Within DD-PBE0 on HSE06 geometries, Sr at the Hf position next to Si at the Hf position in monoclinic hafnium oxide (space group P21/c) (charge -1, spin 1/2, about C1 symmetry, nucleus: Hf with 7 O at 2.05 to 2.23 Å, 2.16 Å from the atom with the most spin) (remark: this charge is never the stable one) is found to have an integrated spin magnetization in the atom's Voronoi volume of -0.005 electrons.
Cl at the C position next to B at the Si position in 4H-silicon carbide (space group P63mc) (4H polytype, charge +1, spin 1/2, on the hexagonal site of C and the quasi-cubic site of Si, about C1 symmetry, nucleus: Si with 4 C at 1.89 to 1.90 Å and 1 Si at 2.64 Å, 2.64 Å from the atom with the most spin) was studied in r2SCAN on HSE06 geometries, where its integrated spin magnetization in the atom's Voronoi volume equals 0.051 electrons.